Relaxed structures from a DFT study of Mo on Si's site at the C core of the 90° Shockley partial in SiC (F-43m)

They can include metastable forms and reference structures, such as a clean host or a free molecule. Learned potentials proposed many of the starting structures, and made any amorphous part.

The defect in the dipole's cell (C288MoSi287, net moment 2 μB), relaxed in r2SCAN:
576
Lattice="15.0888 -15.1411 0.0158 16.9147 15.1411 -0.0209 0 0 12.3218" pbc="T T T"
C 15.709 -12.927 0.014
Si 17.459 -12.286 0.015
C 12.053 -10.413 0.016
C 17.394 -10.399 0.009
Si 13.836 -9.778 0.014
C 8.441 -7.873 0.017
C 13.823 -7.882 0.009
Si 15.608 -7.255 0.007
Si 10.241 -7.236 0.006
C 15.644 -5.364 0.005
C 20.921 -5.388 0.003
Si 22.691 -4.797 0.017
Si 6.601 -4.692 0.013
Si 17.431 -4.735 0.002
C 22.733 -2.916 0.014
C 6.526 -2.802 0.008
C 12.195 -2.822 0.001
Si 2.879 -2.196 0.013
Si 14.033 -2.197 0.002
C 2.624 -0.309 0.033
C 14.293 -0.314 0.002
Si 0.822 0.321 0.004
Si 6.053 0.361 0.019
C 16.278 2.211 -0.004
C 27.266 2.165 0.01
Si 18.079 2.841 -0.007
Si 29.044 2.831 0.002
Si 12.824 2.898 -0.001
C 18.154 4.732 0
C 23.548 4.684 0.028
C 12.868 4.764 0.004
Si 25.348 5.342 0.005
Si 14.63 5.377 0.001
Si 19.95 5.354 0.004
C 9.34 7.239 -0.006
C 14.637 7.254 0.004
C 19.967 7.252 0.003
Si 11.104 7.849 0.015
Si 16.403 7.884 -0.002
Si 21.756 7.889 0.008
C 11.08 9.712 0.041
C 16.367 9.769 -0.006
C 21.732 9.79 -0.002
Si 12.828 10.349 -0.001
Si 18.131 10.406 -0.007
C 18.036 12.295 -0.014
Si 14.471 12.902 -0.013
Si 24.492 -2.344 0.145
Si 10.915 0.501 0.138
Si 23.541 2.756 0.06
C 24.989 -0.529 0.53
C 26.456 -0.541 1.16
Si 8.815 0.506 1.167
C 9.411 -2.73 1.45
C 20.031 -10.368 1.531
Si 16.506 -9.772 1.55
C 11.13 -7.881 1.55
C 16.491 -7.885 1.547
C 21.775 -7.885 1.536
Si 18.261 -7.252 1.544
Si 23.545 -7.298 1.547
C 18.291 -5.371 1.543
C 7.55 -5.293 1.55
C 12.967 -5.35 1.549
Si 20.065 -4.756 1.543
Si 9.368 -4.658 1.51
Si 14.772 -4.729 1.546
C 20.145 -2.872 1.537
C 14.879 -2.836 1.547
Si 21.919 -2.277 1.548
Si 26.943 -2.347 1.526
Si 16.696 -2.205 1.538
Si 11.339 -2.15 1.527
C 22.16 -0.385 1.486
C 16.935 -0.318 1.525
Si 18.76 0.31 1.496
Si 30.197 0.307 1.521
C 3.261 2.228 1.536
C 13.648 2.22 1.54
C 18.96 2.198 1.526
C 8.449 2.319 1.466
Si 15.425 2.849 1.539
Si 20.794 2.804 1.531
Si 4.983 2.903 1.518
Si 10.2 2.947 1.524
C 15.496 4.736 1.541
C 20.847 4.709 1.542
C 26.238 4.687 1.537
C 10.22 4.795 1.537
Si 6.697 5.4 1.507
Si 11.99 5.38 1.543
Si 17.276 5.367 1.54
C 17.292 7.257 1.54
Si 13.748 7.872 1.545
Si 19.072 7.89 1.541
C 13.715 9.75 1.545
C 19.043 9.786 1.537
Si 15.469 10.387 1.533
Si 20.823 10.431 1.537
C 15.382 12.267 1.52
Si 17.118 12.926 1.523
C 16.909 14.818 1.513
C 13.049 -12.938 1.557
Si 14.814 -12.296 1.557
C 14.738 -10.406 1.553
Si 11.132 -9.797 1.557
Si 12.931 -7.251 1.55
Si 7.545 -7.226 1.561
C 23.537 -5.452 1.554
Si 25.285 -4.845 1.617
C 3.827 -2.813 1.558
Si 5.612 -2.143 1.57
C 5.34 -0.256 1.615
C 11.757 -0.298 1.589
Si 3.484 0.343 1.567
Si 13.5 0.329 1.558
Si 26.26 2.75 1.558
Si 22.654 5.33 1.568
C 11.989 7.243 1.553
C 22.668 7.254 1.55
C 25.245 -3.004 1.698
C 24.381 2.104 1.65
Si 23.91 0.226 1.846
Mo 27.395 0.231 2.846
C 9.093 -0.276 2.894
Si 8.602 -2.102 3.023
C 29.417 -0.385 3.044
Si 21.337 0.268 3.016
Si 7.579 2.947 3.015
C 7.581 4.801 3.042
C 15.716 -12.929 3.095
Si 17.465 -12.287 3.096
C 12.057 -10.407 3.095
C 17.396 -10.403 3.089
Si 13.838 -9.776 3.092
Si 19.15 -9.762 3.082
C 8.441 -7.876 3.099
C 13.826 -7.881 3.089
C 19.132 -7.889 3.082
Si 15.609 -7.254 3.086
Si 20.895 -7.276 3.079
Si 10.237 -7.226 3.087
C 15.647 -5.364 3.085
C 20.903 -5.418 3.082
C 10.257 -5.298 3.073
Si 22.669 -4.847 3.088
Si 12.082 -4.701 3.088
Si 17.432 -4.735 3.082
Si 6.653 -4.634 3.096
C 22.676 -3.02 3.084
C 27.853 -2.877 3.091
C 12.165 -2.803 3.096
C 17.534 -2.848 3.079
C 6.648 -2.667 3.094
Si 2.871 -2.198 3.092
Si 14.024 -2.19 3.09
Si 19.324 -2.224 3.075
C 2.63 -0.308 3.091
C 14.296 -0.307 3.11
C 19.544 -0.336 3.055
Si 0.829 0.32 3.077
Si 10.865 0.347 3.091
Si 16.103 0.323 3.084
C 11.015 2.238 3.059
C 16.285 2.211 3.076
C 21.657 2.156 3.094
C 27.218 2.282 3.098
C 5.823 2.351 3.07
Si 18.086 2.84 3.071
Si 29.031 2.831 3.076
Si 12.79 2.855 3.075
C 12.847 4.735 3.081
C 18.16 4.734 3.077
C 23.546 4.682 3.129
Si 25.35 5.338 3.092
Si 9.344 5.399 3.072
Si 14.619 5.362 3.08
Si 19.957 5.358 3.082
C 14.63 7.244 3.083
C 9.34 7.253 3.08
C 19.978 7.264 3.08
Si 11.109 7.848 3.098
Si 16.398 7.88 3.08
Si 21.772 7.906 3.086
C 11.092 9.704 3.123
C 16.363 9.766 3.077
C 21.764 9.83 3.077
Si 12.828 10.365 3.087
Si 18.127 10.405 3.075
C 18.03 12.294 3.068
Si 14.505 12.894 3.065
Si 6.016 0.501 3.217
Si 23.532 2.756 3.184
Si 24.359 -2.348 3.26
C 23.851 -0.511 3.725
Si 8.108 0.511 4.252
C 22.306 -0.502 4.399
C 13.042 -12.939 4.634
Si 14.811 -12.3 4.634
C 14.737 -10.408 4.633
C 20.03 -10.364 4.631
Si 11.149 -9.772 4.636
Si 16.505 -9.774 4.63
C 11.141 -7.865 4.627
C 16.49 -7.887 4.627
C 21.779 -7.881 4.62
Si 18.259 -7.255 4.623
Si 23.548 -7.284 4.635
Si 7.543 -7.226 4.64
Si 12.936 -7.244 4.627
C 18.288 -5.376 4.623
C 23.545 -5.429 4.641
C 7.55 -5.296 4.635
C 12.973 -5.349 4.623
Si 20.061 -4.767 4.621
Si 9.365 -4.66 4.625
Si 14.776 -4.728 4.624
C 20.136 -2.893 4.618
C 3.81 -2.832 4.627
C 14.885 -2.84 4.623
C 9.403 -2.732 4.621
Si 21.907 -2.329 4.606
Si 26.967 -2.276 4.643
Si 16.697 -2.204 4.619
Si 5.577 -2.144 4.631
C 26.73 -0.395 4.62
C 16.937 -0.319 4.619
Si 13.436 0.34 4.646
Si 18.739 0.315 4.6
Si 30.187 0.307 4.596
C 3.255 2.228 4.626
C 13.636 2.222 4.619
C 18.948 2.204 4.615
C 8.439 2.321 4.55
Si 15.423 2.846 4.615
Si 20.774 2.82 4.619
Si 4.979 2.909 4.622
Si 10.195 2.901 4.598
C 15.493 4.734 4.619
C 20.839 4.721 4.626
C 26.271 4.74 4.64
C 10.216 4.767 4.607
Si 22.647 5.343 4.649
Si 6.699 5.4 4.593
Si 11.984 5.37 4.624
Si 17.275 5.363 4.618
C 11.988 7.236 4.635
C 17.291 7.253 4.619
C 22.665 7.261 4.631
Si 13.748 7.868 4.623
Si 19.071 7.885 4.62
C 13.717 9.745 4.623
C 19.039 9.779 4.615
Si 15.47 10.387 4.621
Si 20.817 10.422 4.616
C 15.383 12.269 4.616
Si 17.12 12.928 4.611
C 16.917 14.822 4.604
Si 25.302 -4.826 4.679
C 25.281 -2.974 4.733
Si 11.296 -2.152 4.652
C 5.166 -0.282 4.684
C 11.576 -0.268 4.694
Si 3.422 0.334 4.651
C 24.553 2.151 4.747
Si 26.329 2.843 4.66
Si 24.979 0.273 4.963
C 7.827 -0.283 5.962
Si 21.508 0.261 6.042
Si 19.335 -2.221 6.149
Si 8.321 -2.136 6.095
C 19.63 -0.338 6.098
C 29.372 -0.34 6.142
Si 27.579 0.279 6.109
C 21.686 2.16 6.136
C 5.875 2.256 6.146
Si 7.589 2.934 6.103
C 7.58 4.79 6.128
Si 9.345 5.386 6.146
Si 14.478 12.905 6.149
C 15.713 -12.926 6.178
Si 17.461 -12.285 6.177
C 12.055 -10.41 6.176
C 17.396 -10.397 6.171
Si 13.838 -9.776 6.174
Si 19.149 -9.743 6.164
C 8.44 -7.868 6.185
C 13.824 -7.881 6.17
C 19.138 -7.87 6.163
Si 15.609 -7.254 6.168
Si 20.907 -7.255 6.16
Si 10.241 -7.234 6.168
C 15.645 -5.363 6.166
C 20.928 -5.382 6.164
C 10.272 -5.323 6.153
Si 22.701 -4.787 6.179
Si 6.601 -4.691 6.175
Si 12.091 -4.713 6.163
Si 17.432 -4.734 6.163
C 22.754 -2.901 6.179
C 27.853 -2.922 6.172
C 6.526 -2.801 6.17
C 12.195 -2.821 6.162
C 17.537 -2.845 6.159
Si 2.88 -2.196 6.177
Si 14.033 -2.196 6.163
C 2.627 -0.309 6.202
C 14.293 -0.313 6.163
Si 0.826 0.322 6.178
Si 16.092 0.323 6.15
Si 6.053 0.362 6.18
C 16.277 2.211 6.157
C 27.267 2.17 6.18
C 11.072 2.346 6.153
Si 18.079 2.842 6.153
Si 23.538 2.763 6.229
Si 29.046 2.835 6.163
Si 12.824 2.898 6.159
C 18.154 4.733 6.16
C 23.546 4.689 6.193
C 12.868 4.764 6.164
Si 25.346 5.349 6.175
Si 14.63 5.377 6.161
Si 19.95 5.355 6.165
C 9.341 7.241 6.155
C 14.637 7.255 6.164
C 19.967 7.253 6.164
Si 11.105 7.851 6.177
Si 16.403 7.884 6.162
Si 21.756 7.889 6.169
C 11.083 9.714 6.203
C 16.368 9.768 6.16
C 21.732 9.791 6.159
Si 12.831 10.352 6.165
Si 18.131 10.406 6.157
C 18.037 12.295 6.153
Si 24.524 -2.323 6.325
Si 10.915 0.501 6.299
C 25.051 -0.5 6.774
Si 8.815 0.506 7.328
C 26.586 -0.492 7.486
C 9.411 -2.73 7.611
C 22.162 -0.382 7.64
C 8.449 2.319 7.627
C 13.054 -12.934 7.716
Si 14.816 -12.295 7.717
C 14.739 -10.405 7.713
C 20.032 -10.367 7.692
Si 11.131 -9.8 7.717
Si 16.507 -9.771 7.711
C 11.13 -7.883 7.711
C 16.491 -7.884 7.707
C 21.777 -7.883 7.697
Si 12.93 -7.252 7.711
Si 18.262 -7.251 7.705
Si 23.547 -7.295 7.708
Si 7.543 -7.223 7.725
C 12.966 -5.351 7.709
C 18.292 -5.37 7.703
C 23.543 -5.447 7.715
C 7.55 -5.291 7.712
Si 20.066 -4.755 7.703
Si 9.368 -4.657 7.671
Si 14.772 -4.729 7.707
C 20.147 -2.87 7.696
C 3.828 -2.813 7.721
C 14.878 -2.836 7.708
Si 21.921 -2.273 7.707
Si 26.966 -2.329 7.714
Si 16.695 -2.204 7.698
Si 5.613 -2.143 7.732
Si 11.339 -2.15 7.688
C 11.757 -0.298 7.75
C 16.934 -0.318 7.685
Si 3.487 0.344 7.731
Si 13.5 0.329 7.719
Si 18.758 0.31 7.656
Si 30.182 0.312 7.685
C 3.263 2.229 7.699
C 13.648 2.22 7.7
C 18.959 2.199 7.687
Si 26.266 2.736 7.72
Si 15.425 2.849 7.699
Si 20.792 2.805 7.692
Si 4.984 2.904 7.68
Si 10.201 2.946 7.685
C 15.496 4.736 7.701
C 20.845 4.71 7.704
C 26.241 4.675 7.706
C 10.22 4.795 7.698
Si 22.651 5.333 7.73
Si 6.698 5.401 7.668
Si 11.99 5.38 7.703
Si 17.276 5.366 7.701
C 11.99 7.242 7.714
C 17.292 7.256 7.702
C 22.667 7.256 7.712
Si 13.749 7.87 7.706
Si 19.073 7.89 7.702
C 13.717 9.746 7.708
C 19.044 9.785 7.699
Si 15.466 10.392 7.699
Si 20.823 10.431 7.699
C 15.375 12.278 7.69
Si 17.114 12.929 7.69
C 16.895 14.82 7.688
Si 25.293 -4.841 7.781
C 5.341 -0.256 7.778
C 24.379 2.111 7.817
C 25.265 -2.998 7.868
Si 23.907 0.234 8.023
C 9.093 -0.276 9.055
Si 27.399 0.269 9.115
Si 19.15 -9.762 9.243
C 13.823 -7.886 9.249
C 19.131 -7.889 9.243
Si 15.608 -7.256 9.247
Si 20.895 -7.276 9.24
Si 10.236 -7.228 9.248
C 15.645 -5.366 9.245
C 20.902 -5.419 9.243
C 10.257 -5.3 9.234
Si 22.668 -4.849 9.248
Si 12.081 -4.702 9.249
Si 17.43 -4.736 9.242
C 22.672 -3.023 9.242
C 17.532 -2.849 9.238
Si 19.322 -2.225 9.233
Si 8.602 -2.102 9.184
C 19.542 -0.336 9.213
C 29.279 -0.336 9.18
Si 0.826 0.322 9.239
Si 16.103 0.323 9.245
Si 21.335 0.267 9.173
C 11.016 2.237 9.22
C 16.285 2.211 9.237
C 27.242 2.167 9.23
C 5.824 2.352 9.231
Si 18.086 2.84 9.233
Si 29.033 2.821 9.228
Si 7.579 2.947 9.176
Si 12.79 2.854 9.236
C 12.847 4.734 9.242
C 18.159 4.733 9.238
C 7.581 4.801 9.203
Si 9.343 5.398 9.233
Si 14.619 5.361 9.241
Si 19.956 5.357 9.243
C 14.631 7.242 9.244
C 9.339 7.251 9.241
C 19.978 7.263 9.242
Si 16.398 7.88 9.241
Si 21.771 7.907 9.248
C 16.363 9.768 9.239
C 21.764 9.83 9.239
Si 18.127 10.405 9.237
C 18.029 12.294 9.23
Si 14.466 12.915 9.22
C 15.716 -12.927 9.256
Si 17.466 -12.287 9.257
C 12.05 -10.42 9.255
C 17.395 -10.403 9.25
Si 13.834 -9.782 9.252
C 8.441 -7.878 9.261
Si 6.653 -4.633 9.257
C 27.849 -2.906 9.26
C 12.165 -2.804 9.257
C 6.648 -2.667 9.255
Si 2.87 -2.198 9.254
Si 14.024 -2.191 9.251
C 2.627 -0.307 9.253
C 14.296 -0.308 9.272
Si 10.865 0.347 9.252
C 21.655 2.156 9.255
Si 23.528 2.762 9.343
C 23.543 4.685 9.29
Si 25.35 5.334 9.251
Si 11.108 7.845 9.259
C 11.092 9.696 9.285
Si 12.828 10.355 9.252
Si 24.353 -2.35 9.414
Si 6.018 0.502 9.379
C 23.832 -0.516 9.86
Si 8.109 0.511 10.413
C 22.299 -0.508 10.556
C 26.718 -0.38 10.681
Si 30.152 0.308 10.741
C 8.44 2.321 10.711
C 13.038 -12.939 10.791
Si 14.809 -12.301 10.794
C 14.734 -10.41 10.793
C 20.03 -10.364 10.792
Si 11.149 -9.78 10.795
Si 16.503 -9.775 10.79
C 11.139 -7.871 10.787
C 16.487 -7.888 10.788
C 21.777 -7.883 10.78
Si 18.257 -7.257 10.783
Si 23.546 -7.287 10.795
Si 7.543 -7.226 10.8
Si 12.935 -7.248 10.788
C 12.972 -5.351 10.784
C 18.285 -5.378 10.783
C 23.542 -5.433 10.801
C 7.549 -5.297 10.796
Si 20.057 -4.77 10.781
Si 25.299 -4.831 10.837
Si 9.365 -4.66 10.786
Si 14.775 -4.73 10.785
C 20.129 -2.896 10.776
C 3.811 -2.832 10.787
C 14.885 -2.841 10.784
C 9.404 -2.732 10.782
Si 21.899 -2.335 10.763
Si 26.955 -2.274 10.784
Si 11.296 -2.152 10.812
Si 16.697 -2.205 10.78
Si 5.578 -2.144 10.792
C 5.168 -0.282 10.844
C 16.938 -0.32 10.78
Si 3.424 0.335 10.81
Si 13.436 0.34 10.808
Si 18.739 0.313 10.761
C 3.255 2.228 10.786
C 13.636 2.221 10.781
C 18.947 2.203 10.776
Si 15.423 2.846 10.777
Si 20.773 2.819 10.78
Si 26.334 2.811 10.8
Si 4.979 2.909 10.783
Si 10.195 2.901 10.759
C 15.493 4.733 10.781
C 20.839 4.72 10.788
C 26.276 4.715 10.786
C 10.216 4.766 10.768
Si 22.646 5.343 10.81
Si 6.699 5.398 10.754
Si 11.984 5.369 10.785
Si 17.275 5.363 10.779
C 11.988 7.234 10.796
C 17.291 7.252 10.78
C 22.664 7.261 10.793
Si 13.749 7.864 10.785
Si 19.071 7.885 10.781
C 13.718 9.738 10.784
C 19.04 9.778 10.776
Si 15.464 10.393 10.777
Si 20.817 10.422 10.777
C 15.371 12.284 10.766
Si 17.112 12.93 10.767
C 16.89 14.823 10.751
C 25.272 -2.98 10.888
C 11.576 -0.268 10.855
C 24.552 2.142 10.895
Si 24.962 0.254 11.076
C 7.827 -0.283 12.123
Si 21.509 0.257 12.204
Si 27.553 0.27 12.202
Si 19.147 -9.745 12.325
C 19.135 -7.872 12.324
Si 20.904 -7.259 12.321
C 10.272 -5.325 12.314
Si 12.091 -4.713 12.324
C 27.847 -2.925 12.318
C 17.537 -2.846 12.321
Si 19.334 -2.223 12.31
Si 8.321 -2.136 12.256
C 19.631 -0.34 12.26
C 29.351 -0.343 12.301
Si 16.092 0.322 12.311
C 21.688 2.156 12.295
C 5.875 2.256 12.307
C 11.072 2.346 12.314
Si 7.588 2.933 12.264
C 7.579 4.789 12.288
Si 9.344 5.385 12.307
